Calculated properties

crystal & symmetry & system & theory & remark & result \\
\hline
K₅RbP₂ & P3m1, no. 156 & -0.75% (0001) biaxial strain & Hartree-Fock & - & calculated band gap 5.18 eV \\
orthorhombic BeSiN2 & Pna21 & +0.8% biaxial strain in the (001) plane & r2SCAN meta-GGA & without LO-TO splitting & highest zone-center phonon frequency 941 cm⁻¹ \\